DFT results

Task: estimate the PBEsol result for the band of the antisymmetric C-H stretch of CH3 bonded to Si (6 modes per cell) at the reacting site before the step O-SiMe3* + AlMe2(OiPr) → O-AlMe(OiPr)* + SiMe4 (earlier: SiMe3(NMe2) binds at O-H and loses NMe2 as HNMe2) on (101)-oriented alpha-cristobalite SiO2 with 4.9 Q3 Si-OH surface sites per nm² (1.6 nm² cell) (remark: such values missed their lab check in r2SCAN+rVV10).
Answer: intensity-weighted ⟨ν̃_harm⟩ 3036 cm⁻¹

Task: estimate the PBEsol result for the band of the Si-O stretch of O bonded to Hf and Si (mixed with the symmetric Hf-O stretch of O bonded to Hf and Si; the higher in wavenumber of 2 such; one mode per cell) at the reacting site after the step O-H* + O-HfCl3* → (O)2HfCl2* + HCl (earlier: HfCl4 binds at O-H and loses Cl as HCl) on fully passivated Si(100)-2×1 with one OH on each dimer atom along one side of the row and one H on each along the other (1.2 nm² cell) (remark: the product may have lower forms).
Answer: harmonic vibrational frequency 922 cm⁻¹